Task: estimate the HSE06 hybrid DFT result for K (space group Fm-3m) (r2SCAN structure).
Answer: ballistic conductance per area (across the (001) plane) 0.326 ×10¹⁵ S/m², ballistic conductance per area (across the (110) plane) 0.327 ×10¹⁵ S/m² and ballistic conductance per area (across the (111) plane) 0.326 ×10¹⁵ S/m²

Q: What does ωB97M-V//ωB97X-D3(BJ) give for the gas-phase dissociative electron attachment e⁻ + Ru(C6H6)(cod) → Ru(C6H6)⁻ + cod (cod: 1,5-cyclooctadiene) (remark: not checked against measurements)?
A: The thermochemical threshold energy at 0 K is 3.23 eV.

Task: estimate the HISS result for interstitial Fe in alpha-quartz SiO2 (space group P3221) (net spin 3 μB at charge +1 and 4 μB at charge 0, in a metastable form at charge +1) (remark: the carrier changes its orbital on the way; one vibration describes it poorly; from an extrapolated curve; such barriers missed their lab check, and real ones can be far lower).
Answer: classical capture barrier from the configuration-coordinate curves (electron capture at charge +1) 0.30 eV, Marcus capture barrier (electron capture at charge +1) 0.17 eV and Marcus capture barrier (hole capture at charge 0) 1.10 eV

Task: estimate the r²SCAN-D4//ωB97X-D3(BJ) result for the gas-phase dissociative ionization e⁻ + Hdmamp → (CH3)2NCH2C(CH3)2 + OH⁺ + 2 e⁻ (parent molecule: 1-dimethylamino-2-methyl-2-propanol).
Answer: thermochemical threshold energy at 0 K 16.70 eV

Task: estimate the LAK on r²SCAN geometries result for P-doped 3C-SiC (F-43m, 4.5×10²⁰ cm⁻³, 0.926% of C sites substituted) (neutral dopants on a regular lattice, r2SCAN cell of the dopant-free crystal, SOC off) (remark: not checked against measurements).
Answer: band velocity relative to the undoped band's (corrected for the array's band folding, at the Fermi surface) 1, spectral weight kept by the unfolded band (at the Fermi surface) 92 %, share of the band on P (at the Fermi surface) 1.5 % and share of the band on the replaced atom before doping (at the Fermi surface) 0.2 %

Q: What does RPBE on rescaled r²SCAN geometries give for a freestanding (110) thin film (t = 3.96 nm) of Al2Cu (space group I4/mcm) (37-layer slab, Al-terminated on both sides, outermost Al–Al interlayer spacing 1.35 Å before relaxation) (remark: this method missed its lab check on elements' work functions)?
A: The work function is 4.33 eV.

Q: What does HISS give for a Si dangling bond (backed by three Si, a centre of the Pb family) near the interface of Si(001)/SiO2 interface, model 4 (in the silicon, 1.3 Å away from interface 1) (remark: one site in one model; one charge is only metastable; the same calculation in HSE06 failed its lab check)?
A: The transition level above valence band of Si (+1/0) is -0.07 eV.

Task: estimate the transition-state theory on optB88-vdW//r²SCAN+rVV10 result for the reaction C2H3O2* → CH3* + CO2 at a full inhibitor layer of acetic acid (bound by AcOH → C2H3O2* + ½ H2; 7.4 per nm²) on bare W(110) surface (A = 1.48 nm² per cell) (remark: r2SCAN+rVV10 missed its lab check on layers' densities and losses; a higher saddle may lie on the way; faster ways of decomposing weren't searched; the loss may only thin the layer; with estimated vibrations).
Answer: log10 of the net rate per site in s⁻¹, ignoring competing reactions (150 °C) -25.8, log10 of the net rate per site in s⁻¹, ignoring competing reactions (250 °C) -18.3, log10 of the net rate per site in s⁻¹, ignoring competing reactions (350 °C) -13.2 and log10 of the net rate per site in s⁻¹, ignoring competing reactions (450 °C) -9.6